Calculated properties

r2SCAN gives a Zn atom (bonded to 4 O; 2.43 Å from the defect) at interstitial H (charge -1; as a hydroxyl; nearest metals Zn at 2.3 Å, Zn at 2.4 Å, Zn at 2.4 Å, In at 2.7 Å and Zn at 2.8 Å) in non-crystalline In-Zn oxide of metal composition In:Zn = 1:3 (remark: not checked against measurements; a learned potential made the glass; it may ionize in a larger cell; metals trap two of the electrons, and in HSE06 such forms are almost never as stable as charge +1; includes a lasting rearrangement of the glass; without the cell's charged background, about 0.2 eV higher per unit of positive charge; with the core hole its sign may differ) an initial-state Zn 1s binding energy relative to the average for zinc in the defect-free film of -0.10 eV and a Zn 1s BE shift (initial state only, same atom, defective minus pristine) of 0.09 eV. DD-PBE0 on HSE06 geometries predicts that P on Si's site next to a vacancy of O in HfSiO4 in I41/amd (charge 0, spin 1/2, about Cs symmetry, nucleus: Si with 4 O at 1.62 to 1.63 Å, 3.59 Å from the atom with the most spin) (remark: this charge is never the stable one; the isotropic part lacks core polarization) has an isotropic part of the ²⁹Si hyperfine tensor of -39.0 MHz and a b(²⁹Si) (A∥ = a + 2b) of -1.13 MHz. RPBE//rev-vdW-DF2 gives SiH3CH3* dissociation to CH3* and SiH3* on the Si-terminated TaSi2(10-12) surface at a precoverage of 6.5 I nm⁻² (1.53 nm² surface supercell) (remark: not checked against measurements; the surface itself rearranges; an adsorbed state may be short-lived; the layer rearranges into a higher form than its reference, and a lower one may exist; the search may have missed a lower arrangement of the layer) an energy change of the surface reaction, each species adsorbed on its own of 2.48 eV. HSE06 on r2SCAN geometries gives a Zn atom (with a share of the trapped electrons; neighbours O at 1.94, 1.97 and 2.04 Å; nearest metal In at 2.66 Å; 1.74 Å from the defect) at an O vacancy (charge 0; the missing O was bonded to 2 In, 1 Ga and 1 Zn; nearest metals Zn at 1.7 Å, In at 2.1 Å, In at 2.1 Å, Ga at 2.5 Å and In at 3.3 Å) in amorphous phase of In-Ga-Zn-O with 1:2:1 cation stoichiometry (remark: such values missed their lab check; a learned potential made the glass; the sign means little, as η is near 1) a zinc-67 quadrupolar coupling C_Q of -9.6 MHz and an electric field gradient asymmetry parameter of 0.96. HSE06 gives an Ir_Si center in β-Si3N4 (charge -2, spin 1/2, about C1 symmetry, nucleus: N with 3 Si at 1.73 to 1.78 Å, 3.09 Å from the atom with the most spin) (remark: the ground state is unsure) a ¹⁴N A-tensor eigenvalue of smallest magnitude of 11.9 MHz, a ¹⁴N principal hyperfine coupling constant (middle by magnitude) of 12.0 MHz, a largest-magnitude principal value of the ¹⁴N hyperfine tensor of 18.7 MHz and a core spin-polarisation contribution to the ¹⁴N Fermi contact term of -1.88 MHz. r2SCAN ΔSCF on r2SCAN+rVV10 geometries gives a C atom (in C12H31MoN4; bonded to 3 H and C; one of 6 alike) of reacted Mo(NtBu)2(NMe2)2 (turned into C12H31MoN4 (with H from the slab, on O)) on amorphous Al2O3 with 7.2 OH groups/nm² (0.45 nm⁻² coverage) (remark: its lab check passed, but had no case like this; one small patch, and a learned potential made the glass; the surface is metastable, as it has a lower form; other products may be lower) a C 1s BE (vs. E_vac of the adsorbate-free surface, one-point calibration to experiment) of 290.40 eV. PBEsol gives a cluster of 3 niobium atoms on a bare (10-10)-oriented wurtzite ZnO substrate (unreacted adsorbed state) (remark: the same calculation in r2SCAN+rVV10 missed its lab check; rests on an intact structure that is metastable against reacting with the surface; the flat form isn't level) an energy difference between heaped or upright and flat-lying structures (former minus latter) of -0.49 eV. r2SCAN predicts that a single interstitial Ge atom in a-ZrO2 (charge state +1, averaged over the lowest-energy site in each cell) (remark: this method missed its lab check; a learned potential made the glass; charge or spin leaves the guest in some cells) has a first-neighbour distance of the Ge atom of 1.86 Å. harmonic transition-state theory on rev-vdW-DF2 gives the reaction Ru(dmbd)(CO)3* → Ru(CH3C(CH2)C(CH2)CH2)(CO)3* + H* on Al-terminated RuAl(100) precovered with 22.3 Ru per nm² (1.61 nm² cell, dmbd: 2,3-dimethylbutadiene) (remark: this method missed its lab check on clean surfaces' barriers; the search may have missed a lower arrangement of the layer; may be too fast, as any rise to the separated fragments isn't counted) a log10 of the reaction probability per incident gas molecule at 300 °C of 0.0. optB88-vdW//rev-vdW-DF2 gives the elementary step CH3NCHC(CH2)O* → CH3NCH* + CH2CO* over (Ni,Si)-terminated NiSi(010) indexed with b < a < c (remark: the same calculation in rev-vdW-DF2 missed its lab check) an activation energy from the adsorbed reactant of 1.24 eV. LC-ωPBE-D3(BJ)/SMD//B3LYP-D4 gives Si-O scission by HF(aq) in SiF3-OSn(OH)3 (Sn silicate cluster) (with 3 extra explicit water molecules and 1 M etchant, via an associative route) (remark: this method missed its lab check; includes the metal's uptake of water; the metal may hold too few waters; forms with a further bridge, which can be much lower, were left out) a ΔG(INT3, adduct) vs. separated reactants at 25 °C of -52.3 kJ mol⁻¹, a TS4 free energy referenced to the infinitely separated reactants (Si–O bond rupture and H transfer, 25 °C) of -20.2 kJ mol⁻¹ and a ΔGPC relative to isolated reactants (T = 25 °C) of -43.4 kJ mol⁻¹. r2SCAN gives an In atom (bonded to 5 O; 2.96 Å from the defect) at an O vacancy holding one H (charge +1; as H on metal; the missing O was bonded to 3 In; nearest metals In at 2.1 Å, In at 2.2 Å, In at 2.2 Å, In at 3.0 Å and In at 3.5 Å) in amorphous phase of In-Ga-Zn-O with 4:1:1 cation stoichiometry (remark: not checked against measurements; a learned potential made the glass; without the cell's charged background, about 0.2 eV higher per unit of positive charge; with the core hole its sign may differ) an initial-state In 1s binding energy relative to the average for indium in the defect-free film of 0.49 eV and an In 1s BE shift (initial state only, same atom, defective minus pristine) of 0.04 eV. RPBE on r2SCAN geometries predicts that a Mg_Nb center in Al3Nb in I4/mmm (remark: not checked against measurements) has a dissolution energy of Mg with elemental bulk Mg and Nb as reference states of 2.56 eV. binary-encounter-Bethe (BEB) theory on G0W0 levels//ωB97X-D3(BJ) predicts that gaseous AsCl2(NHtBu) (name: (tert-butylamino)dichloroarsine) (remark: not checked against measurements) has a total EI cross section (10 eV) of 0.0484 Å², a total EI cross section (12 eV) of 0.739 Å², a total EI cross section (15 eV) of 3.45 Å², a total EI cross section (20 eV) of 9.15 Å², a total EI cross section (30 eV) of 17.2 Å² and a total EI cross section (50 eV) of 23.5 Å². DD-RSH-CAM predicts that a Na_Zn center in ordered Mg0.25Zn0.75Se in P-43m (atomically ordered alloy) has a Na–Se nearest-neighbour bond length for charge +1 of 2.57 Å, an off-center distance of the Na dopant, charge state +1 of 0.76 Å, a Na–Se nearest-neighbour bond length for charge 0 of 2.66 Å, an off-center distance of the Na dopant, charge state 0 of 0.15 Å, a Na–Se nearest-neighbour bond length for charge -1 of 2.66 Å and an off-center distance of the Na dopant, charge state -1 of 0.02 Å. PBEsol (partly with r2SCAN force constants) + T-matrix and Boltzmann transport gives Fe on Ga's site in ZnInGaO4 in R3m (ordered model, neutral, 5 unpaired electrons, 1e20 defects/cm³) (remark: the same calculation in r2SCAN missed its lab check; leaves out scattering by the defect's spin or reorientation; the real, disordered material conducts heat much less well) a ⟨τph-def⁻¹⟩ at 1.5 THz (mass difference only) of 0.023 ns⁻¹. rev-vdW-DF2 predicts that Ge in place of one Ti atom 2.8 Å below the Si/Ti-terminated C54-TiSi2(131) surface (axes a < b < c, Ge relaxes off the site) (remark: metastable, as a structure with a displaced host atom lies lower) has a height of Ge relative to the top atomic plane of the clean surface of -1.59 Å, an off-centre displacement of the germanium atom of 1.38 Å, a closest germanium–silicon contact distance of 2.46 Å, a closest germanium–titanium contact distance of 2.48 Å, a QTAIM charge of Ge of -0.29 e and a Δr_max (host atoms) of 1.10 Å. optB88-vdW//rev-vdW-DF2 predicts that AlI2* dissociation to AlI* + I* on the (110) face of Al-terminated D0₂₃ (ZrAl3-type) ZrAl3 (remark: the same calculation in rev-vdW-DF2 missed its lab check) has an activation energy from the adsorbed reactant of 0.16 eV. optB86b-vdW on r2SCAN geometries predicts that Fe diffusion by exchange with a vacancy in AlIr in Pm-3m (substitutional on the Ir site, paired with V_Ir) has a magnetic moment of Fe at the transition state of 0 μB. HSE06 on r2SCAN geometries gives substitutional C on the P site at the Ga-core 30° Shockley partial in GaP in F-43m (Burgers vector 1/6⟨112⟩, line along ⟨110⟩, glide plane (111), core structure: glide set, with its core atoms paired along the line, one defect per 15.4 Å of line) (remark: not checked against measurements) a lowest-formation-energy charge state in the dislocation core, EF at midgap of 1 e and a stable q (bulk site, EF − EV = Eg/2) of -1 e. PBEsol on HSE06 geometries predicts that S on N's site next to Zr on Al's site in wurtzite AlN in P63mc (charge 0, spin 1, about C3v symmetry, nucleus: Zr with 4 N at 2.12 to 2.46 Å and 1 S at 2.43 Å, part of the defect and with the most spin) (remark: hardly checked against measurements for such a metal; the orbital term is left out, and may be large; the isotropic part lacks core polarization) has a ⁹¹Zr anisotropic hyperfine coupling constant b (A∥ = a + 2b) of -7.24 MHz. r2SCAN+rVV10//rev-vdW-DF2 gives CH3CH2CH2C on the (100) surface of rhodium (remark: the same calculation in rev-vdW-DF2 missed its lab check) an energy of formation from CH4(g) and H2(g) of 1.97 eV. ωB97M-V//ωB97X-D3(BJ) gives the vapor-phase conversion of SiHCl2CH3 and Al(CH3)3 into SiHCl(CH3)2 and Al(CH3)2Cl by exchange of ligands (remark: not checked against measurements) a ΔH of reaction at 298 K of -79.6 kJ mol⁻¹, a reaction free energy ΔG at 100 °C and 1 bar of -80.5 kJ mol⁻¹, a reaction free energy ΔG at 200 °C and 1 bar of -81.0 kJ mol⁻¹, a reaction free energy ΔG at 300 °C and 1 bar of -81.6 kJ mol⁻¹ and a reaction free energy ΔG at 400 °C and 1 bar of -82.1 kJ mol⁻¹. r2SCAN gives the recoil ejection of CuCl from the surface of clean Cu(111) + 6.1 Cl/nm² (kick along the outward normal to the group CuCl as a whole with ligands that it shared with its neighbours, which has 9 Cu-Cu and 2 Cl-Cu bonds to the surface and whose Cu lies 1.86 Å below the highest atom, 0.66 nm² cell at 0 K) (remark: this method missed its lab check on differences between elements' cohesive energies) a frozen-geometry removal energy E_rem of neutral CuCl of 4.74 eV.